First-principles data

Calculations on WNi7 (space group Fm-3m, #225) with HSE06 (remark: doubtful: it includes the strain energy of another functional's geometry) yield a ΔE_f of 0.17 eV atom⁻¹.

Calculations on Cs2PbTe2 (space group Ibam, #72) (-2.4% (001) biaxial strain) with PBEsol+D3(BJ) yield a calculated direct band gap of 1.665 eV.